HSE run on B_C–H complex near the SiO2/4H-SiC(11-20) interface, 2.2 Å into the 4H-SiC from interface 1 (remark: one site in one model; a metastable level; the passivant doesn't stay bonded at the defect; includes a wider rearrangement of the stack; its depth differs with its charge; this method missed its lab check) finished: E(+2/+1) − EV in terms of the 4H-SiC valence band edge = 0.34 eV